Simulation summary

## rutile TiO2 (space group P42/mnm), Mn on Ti's site, charge -1, spin 2, about D2h symmetry, nucleus: Ti with 6 O at 1.89 to 2.00 Å, 2.9 Å from the atom with the most spin, mean of 2 alike
r²SCAN on HSE06 geometries results
remark: not checked against measurements
e²qQ/h of ⁴⁷Ti: -20.7 MHz

## antiferrodistortive strontium titanium oxide, W atom occupying a Ti lattice site (WTi), charge +1, spin 1/2, about C1 symmetry, nucleus: Ti with 6 O at 1.89 to 2.00 Å, 3.92 Å from the atom with the most spin
r²SCAN on HSE06 geometries results
remark: not checked against measurements; some of the distortion may be the host's own
e²qQ/h of ⁴⁷Ti: 8.35 MHz

## ferroelectric orthorhombic hafnium dioxide, Ti atom occupying a Hf lattice site neighboring a Si atom occupying a Hf lattice site (TiHf–SiHf), charge -3, spin 3/2, about C1 symmetry, nucleus: Ti with 7 O at 2.19 to 2.40 Å, part of the defect and with the most spin
DD-PBE0 on HSE06 geometries results
remark: not checked against measurements; a state with opposed spins is lower; the ground state is unsure; the electron may be partly the host's own
e²qQ/h of ⁴⁷Ti: -25.0 MHz

## periclase (magnesia), Ti atom occupying a Mg lattice site neighboring a F atom occupying an O lattice site (TiMg–FO), charge +1, spin 1, about C4v symmetry, nucleus: Ti with 5 O at 2.13 to 2.16 Å and 1 F at 2.24 Å, part of the defect and with the most spin
PBEsol on HSE06 geometries results
remark: not checked against measurements
e²qQ/h of ⁴⁷Ti: -11.1 MHz

## beta-trisilicon tetranitride, Ti atom occupying a Si lattice site neighboring an Al atom occupying a Si lattice site (TiSi–AlSi), charge 0, spin 1/2, about C1 symmetry, nucleus: Ti with 4 N at 1.83 to 1.89 Å, part of the defect, 4.48 Å from the atom with the most spin
r²SCAN on HSE06 geometries results
remark: not checked against measurements
e²qQ/h of ⁴⁷Ti: -22.6 MHz

## HfZrO4 (space group Pc), F on O's site next to Ti on Hf's site, polar orthorhombic phase, Hf and Zr in alternate (001) planes, charge -1, spin 1, on the O site with 2 Hf and 1 Zr at a mean 2.11 Å, about C1 symmetry, nucleus: Ti with 6 O at 2.16 to 2.40 Å and 1 F at 2.19 Å, part of the defect and with the most spin
DFT-HSE06 results
remark: not checked against measurements
e²qQ/h of ⁴⁷Ti: -24.0 MHz
EFG asymmetry (V<sub>xx</sub> − V<sub>yy</sub>)/V<sub>zz</sub>: 0.07